DFT results

Task: estimate the r2SCAN+rVV10 result for a freestanding (001)-oriented ZrO2 thin film 6 cation layers thick, cut from the ferroelectric orthorhombic Pca2_1 phase (polar axis c, at -1.5% biaxial strain, bare, faces named by its polarization as cut) (remark: not checked against measurements; the film left that phase as it relaxed, and what it became depends on the search).
Answer: mean bond length of O bound to 3 cations (at the polarization's positive face) 2.06 Å and mean Bader charge of O bound to 3 cations (at the polarization's positive face) -1.29 e